- NiBSe3 (C2/m): r2SCAN+rVV10 shifted to the HSE06 gap calculated onset energy in excess of the band gap Eg 0.58 eV, direct-transition absorption onset at α = 10 × 10⁴ cm⁻¹ 1.23 eV, α_dir(589 nm) 57 per μm, ideal PCE at 0.5 μm absorber thickness (direct transitions only) 7.7 %
- NaSeO2 (P2/c, No. 13): r2SCAN+rVV10 shifted to the HSE06 gap calculated onset energy in excess of the band gap Eg 0.00 eV, direct-transition absorption onset at α = 10 × 10⁴ cm⁻¹ 2.75 eV, α_dir(589 nm) 0.00 per μm, ideal PCE at 0.5 μm absorber thickness (direct transitions only) 9.0 %
- RbLiTiSe3 (C2/c, No. 15): r2SCAN+rVV10 shifted to the HSE06 gap calculated onset energy in excess of the band gap Eg 0.01 eV, direct-transition absorption onset at α = 10 × 10⁴ cm⁻¹ 2.17 eV, α_dir(589 nm) 8.0 per μm, ideal PCE at 0.5 μm absorber thickness (direct transitions only) 30.1 %
- Bi6FeTi4O18 (Fmm2, No. 42): r2SCAN+U shifted to the HSE06 gap calculated onset energy in excess of the band gap Eg 1.43 eV, direct-transition absorption onset at α = 10 × 10⁴ cm⁻¹ 4.18 eV, α_dir(589 nm) 0.51 per μm, ideal PCE at 0.5 μm absorber thickness (direct transitions only) 6.7 %